DFT results

We ran HSE06 on r²SCAN geometries on a Zn atom (bonded to 4 O; 3.36 Å from the defect) at interstitial H (charge -1; as H on metal; nearest metals In at 1.9 Å, Zn at 2.0 Å, In at 2.2 Å, In at 3.2 Å and In at 3.2 Å) in amorphous In-Zn oxide (In:Zn = 1:2) (remark: such values missed their lab check; a learned potential made the glass; usually not the lowest form at this charge) and found that its ⁶⁷Zn NQCC (C_Q) is -26.6 MHz.
When a Zn atom (bonded to 5 O; 3.38 Å from the defect) at interstitial H (charge -1; as a hydroxyl; nearest metals Zn at 2.4 Å, In at 2.4 Å, Zn at 2.4 Å, In at 2.5 Å and Zn at 2.9 Å) in amorphous In-Ga-Zn oxide (In:Ga:Zn = 5:1:6) is calculated with HSE06 on r²SCAN geometries (remark: such values missed their lab check; a learned potential made the glass; the structure isn't a minimum in HSE06; it may ionize in a larger cell; metals trap two of the electrons, and in HSE06 such forms are almost never as stable as charge +1; the sign means little, as η is near 1), the ⁶⁷Zn NQCC (C_Q) is -24.3 MHz.
We ran r²SCAN on a Zn atom (bonded to 4 O at 1.87 to 2.09 Å) (the higher in coupling of 2 such) in amorphous Ga-Zn oxide (Ga:Zn = 1:2) (defect-free, quenched sample 3) (remark: such values missed their lab check; a learned potential made the glass) and found that its ⁶⁷Zn NQCC (C_Q) is 23.7 MHz and its asymmetry η_Q of the quadrupole coupling tensor is 0.74.
We ran HSE06 on r²SCAN geometries on a Zn atom (bonded to 4 O at 2.00 to 2.08 Å) in amorphous multicomponent oxide with In, Ga and Zn cations in a mole ratio of 3:1:1 (defect-free quenched configuration #7) (remark: such values missed their lab check; a learned potential made the glass) and found that its ⁶⁷Zn NQCC (C_Q) is 19.6 MHz.